Simulation summary

Q: What does r2SCAN give for ScGeTaO₆ (P4₂nm, tetragonal)?
A: The θD from elastic constants is 620.4 K.